r2SCAN ΔSCF on HSE06 geometries run on SiO2 layer on the (110) surface of silicon, Si atom (bonded to 4 Si at 2.35 to 2.44 Å; 1.4 Å from the defect's centre; 0.8 Å into the Si from the interface) at an O vacancy (charge 0; 0.2 Å into the amorphous SiO2 from the interface) in a stack (remark: atoms' shifts narrowly missed their lab check; one small model of the interface; the frozen core made Si's shifts 12% too large in test molecules) finished: core-level Si 2p binding-energy shift (relative to the same atom without the defect) = -0.77 eV